Calculated properties

crystal  system  theory  remark  0 K thermochemical limit for the reaction [eV]
the gas-phase ion-pair formation e⁻ + IrCp(NCMe) → Ir(NCMe)⁺ + Cp⁻ + e⁻  NCMe: acetonitrile  PBE0-D3(BJ)//ωB97X-D3(BJ)  not checked against measurements  8.66
gas-phase dissociative ionization e⁻ + Se(SiMe3)F → Se(SiMe3)⁺ + F + 2 e⁻  -  B2GP-PLYP-D3(BJ)//ωB97X-D3(BJ)  not checked against measurements  11.64
gas-phase ion-pair formation e⁻ + AlH3(PMe3) → AlH2(PMe3)⁺ + H⁻ + e⁻  -  r2SCAN-D4//ωB97X-D3(BJ)  not checked against measurements  8.15
gas-phase electron–SbHF collision process yielding the SbF⁺ fragment ion, a neutral H atom and 2 free electrons  -  PBE0-D3(BJ)//ωB97X-D3(BJ)  not checked against measurements  11.16